Simulation summary

We ran HSE06 on r2SCAN geometries on an O atom (bonded to 3 Ga; 2.70 Å from the defect) at interstitial H (charge -1; as a hydroxyl; nearest metals Zn at 2.2 Å, Ga at 2.2 Å, Ga at 2.6 Å, Zn at 2.8 Å and In at 3.1 Å) in glassy InGaZnO4 (remark: such values missed their lab check; a learned potential made the glass; metals trap two of the electrons, and in HSE06 such forms are almost never as stable as charge +1; includes a lasting rearrangement of the glass) and found that its nuclear quadrupole coupling constant C_Q of ¹⁷O is 5.68 MHz.
When an O atom (bonded to 1 In and 3 Zn at 1.92 to 2.09 Å) in non-crystalline In-Zn oxide of metal composition In:Zn = 1:2 (defect-free, quenched sample 1) is calculated with LAK on r2SCAN geometries (remark: such values missed their lab check; a learned potential made the glass), the nuclear quadrupole coupling constant C_Q of ¹⁷O is 1.29 MHz.